First-principles data

HSE06 ΔSCF on r2SCAN+rVV10 geometries predicts that a surface O atom (bonded to 4 Hf; 3.2 Å below the surface's top heavy atom; one of 2 alike) of amorphous HfO2 with a surface OH density of 6.7 nm⁻² (remark: its lab check passed, but had no case like this; one small patch, and a learned potential made the glass) has an O 1s core ionization energy (vacuum-level reference, calibrated using one measured peak) of 534.43 eV and an O 1s BE shift from the substrate signal of 0.08 eV. r2SCAN ΔSCF on r2SCAN+rVV10 geometries gives an O atom (in ClMoO2; bonded to Mo) of the adsorbed product of the step MoO2Cl2 → MoO2Cl* + Cl* on clean rutile TiO2(110) surface (coverage 0.87 × 10¹⁴ cm⁻²) (remark: its lab check passed, but had no case like this; the product may have lower forms) an O 1s BE (vs. E_vac of the adsorbate-free surface, one-point calibration to experiment) of 536.71 eV, an O 1s BE shift from the substrate signal of 0.65 eV, an O 1s BE shift from the substrate line (initial-state part only) of 0.67 eV and a screening component of the substrate-referenced oxygen 1s binding-energy shift of -0.02 eV. r2SCAN ΔSCF on r2SCAN+rVV10 geometries predicts that an O atom (in C2H4O2; bonded to H and C; donating an H bond to O) of reacted acetic acid (turned into C3H7O2 (with CH3 from the slab, on Si)) on amorphous SiO2 with 2.1 OSiMe3 and 2.1 OH per nm² (coverage 0.69 per nm²) (remark: its lab check passed, but had no case like this; one small patch, and a learned potential made the glass; the surface is metastable, as it has a lower form; other products may be lower) has an O 1s BE (vs. E_vac of the adsorbate-free surface, one-point calibration to experiment) of 537.27 eV, an O 1s BE shift from the substrate signal of -0.32 eV, an O 1s BE shift from the substrate line (initial-state part only) of -0.72 eV and a screening component of the substrate-referenced oxygen 1s binding-energy shift of 0.40 eV. PBEsol ΔSCF on r2SCAN+rVV10 geometries gives a surface O atom (bonded to H and 2 Al, and to Al of the adsorbate; donating 2 H bonds to O; 0.1 Å above the adsorbate-free surface's top heavy atom) beside intact adsorbed AlMe2Cl on hydroxylated (0001) surface of α-Al2O3 with a bridging OH density of 15.3 nm⁻² (coverage 0.73 × 10¹⁴ cm⁻²) (remark: its lab check passed, but had no case like this) an O 1s BE (vs. E_vac of the adsorbate-free surface, one-point calibration to experiment) of 536.40 eV and an O 1s BE shift from the substrate signal of 2.06 eV.